{"compound": "Al2CO", "space_group": "R-3m", "method": "HSE06, on the structure from r2SCAN", "HSE06 electronic dielectric constant": 5.32}
{"compound": "Cs2PbF4", "space_group": "I4/mmm", "method": "HSE06, on the structure from r2SCAN", "HSE06 electronic dielectric constant": 2.46}
{"compound": "elpasolite Cs2KLuF6", "method": "HSE06, on the structure from r2SCAN", "HSE06 electronic dielectric constant": 2.11}
{"compound": "K2Ti(BO3)2", "space_group": "R-3m", "method": "HSE06, on the structure from r2SCAN", "HSE06 electronic dielectric constant": 3.30}